First-principles data

Q: What does r2SCAN+rVV10 give for LiBa3Sn3 (space group C2/m)?
A: The net magnetic moment μ is 0.00 Bohr magnetons per atom.

Task: estimate the r2SCAN+U result for the (010) surface of wolframite-type MgWO4 (space group P2/c) (atoms: as cut, against: InP).
Answer: ionisation energy I at the semilocal level 6.38 eV and semi-local DFT electron affinity (EA) 2.44 eV

Task: estimate the DFT (r2SCAN) result for LaNiZn (space group P6̄2m, no. 189).
Answer: mean E_vac for a set of vacancies 0.75 eV

Task: estimate the r2SCAN+rVV10 result for Hf3TiO8 (space group I-42m).
Answer: {001} Wulff area fraction 8.8 %

Q: What does r2SCAN+rVV10 give for DyBiTe3 (space group R3m)?
A: The shear modulus is 20 GPa and the elastic modulus (E) is 49 GPa.

Q: What does r2SCAN+rVV10 give for ScTiGe₄ (space group Amm2, no. 38)?
A: The density ρ is 6.24 g cm⁻³, the energy relative to competing phases is 16 meV per atom, the cohesive energy E_c is 4.76 eV/atom and the D(E_F) is 0.30 per eV per atom.

Task: estimate the the study of doping limits (r2SCAN, against HSE06's band edges) result for LN-type ZnTiO₃.
Answer: n-type Fermi-level pinning position below the conduction band edge 0.91 eV and p-type Fermi level limit above E_v 2.04 eV

Q: What does DFT (r2SCAN) give for Co2CuGe2 (space group Pmma)?
A: The volume is 12.6 Å³/atom.

Q: What does DFT (LDA) give for YbB12 (space group Fm-3m)?
A: The net magnetic moment μ is 0.00 Bohr magnetons per atom.

Q: What does HSEsol give for Rb₁₆K₇NaRh₈Cl₄₈ (space group P3̄m1, no. 164)?
A: The E_form is -1.66 eV/atom.

Q: What does DFT (r2SCAN) give for LaInO (space group P4/nmm, no. 129)?
A: The lowest E_f (antisite pair) is 3.00 eV.

Task: estimate the DFT (r2SCAN) result for Cr₂SiO₄ (space group Fddd, no. 70).
Answer: maximum atomic magnetic moment μ_max 2.88 μB, saturation magnetic polarisation J_s 0.00 T and energy change from FM to the most stable non-FM ordering -218 meV per magnetic atom

Q: What does DFT (r2SCAN) give for Y2Rh2In (space group Immm)?
A: The volume is 21.3 Å³/atom.

Task: estimate the DFT (r2SCAN) result for the (1 0 3) surface of LaCu₅Sn (space group Pnma, no. 62).
Answer: γ_surf 1.34 J/m²

Q: What does DFT (r2SCAN) give for Be₇TlSn₈As₁₆ (space group I4̄, no. 82)?
A: The net magnetic moment μ is 0.00 Bohr magnetons per atom.

Q: What does DFT (r2SCAN) give for the Cᵢ defect in Gd₂WO₆ (space group P2₁2₁2₁, no. 19)?
A: The interstitial carbon binding energy is -4.01 eV, the V(host + one C atom) − V(host) is 12.5 Å³ and the net spin moment change of the simulation cell after inserting one carbon atom is 0.00 μB.

Task: estimate the r2SCAN+U result for KMo(AsO4)2 (space group C2/m).
Answer: density ρ 3.74 g cm⁻³

Task: estimate the r2SCAN+rVV10 result for the (1 1 1) surface of PrCuGe₂ (space group Cmcm, no. 63).
Answer: γ_surf 1.17 J/m²

Task: estimate the r2SCAN+rVV10 result for the (010) surface of In4Se3 (space group Pnnm).
Answer: γ_surf 0.38 J/m²

Task: estimate the a hydrogen-like model (on r2SCAN's band mass) result for the Hf_Y defect in Y₅ScN₆ (space group C2/m, no. 12) (remark: a hydrogen-like estimate).
Answer: depth of the deepest CTL from the closest band edge (HSE06 hybrid functional) 0.00 eV and hafnium donor binding energy below the conduction band edge with the HSE06 hybrid functional 0.00 eV

Q: What does the study of adsorption in HSE06 (starting from r2SCAN's structures) give for the (0 0 1) surface of SrPd₂Zn₂ (space group I4/mmm, no. 139)?
A: The hybrid-DFT (HSE06) adsorption energy for *H is -0.399 eV.

Q: What does hybrid DFT (HSE06) give for In17Mo3SbO36 (space group P1)?
A: The net magnetic moment μ is 0.00 Bohr magnetons per atom.

Q: What does band alignment in G0W0 (on r2SCAN's bands) give for the (101̄1) surface of Tl₃(CO₃)F (space group P6₃/m, no. 176)?
A: The ionisation energy of the most stable surface (G₀W₀) is 6.79 eV and the one-shot GW electron affinity at the most stable facet is 2.40 eV.

Q: What does DFT (r2SCAN) give for CeIrCu (space group Imma)?
A: The bulk modulus K is 140 GPa.

Q: What does r2SCAN, against HSE06's band edges give for the Na_Zn defect in wurtzite-derived orthorhombic ZnSnN₂ (space group Pna2₁, no. 33)?
A: The acceptor ionisation energy (E_A − E_V) is 0.18 eV and the depth of the defect's deepest level from the nearer band edge is 0.18 eV.

Q: What does r2SCAN+U give for Sr16LaSc7W8O48 (space group P-1)?
A: The volume is 13.2 Å³/atom.

Q: What does DFT (r2SCAN) give for BaLaO (space group P4/nmm, no. 129) (spin polarisation off)?
A: The volume is 40.4 Å³/atom.

Q: What does DFT (r2SCAN) give for the (110) surface of La2Pd2Ge (space group C2/c)?
A: The γ_surf is 1.08 J/m².

Q: What does r2SCAN+rVV10 give for Ca₄Al₂Si₂O₁₁ (space group C2, no. 5)?
A: The volume is 10.7 Å³/atom.

Q: What does the study of a defect (r2SCAN, against HSE06's band edges) give for the C_S defect in Mg₂ZnS₃ (space group Cc, no. 9)?
A: The defect formation energy for a midgap Fermi level, minimized over the allowed atomic chemical potentials is 4.40 eV.

Q: What does r2SCAN+rVV10 give for 1T-PtTe₂?
A: The lowest E_f (antisite pair) is 2.44 eV.

Task: estimate the DFT (r2SCAN) result for Gd₂ZrO₅ (space group P2₁/c, no. 14).
Answer: density ρ 7.28 g cm⁻³, energy relative to competing phases 37 meV per atom and cohesive energy E_c 7.21 eV/atom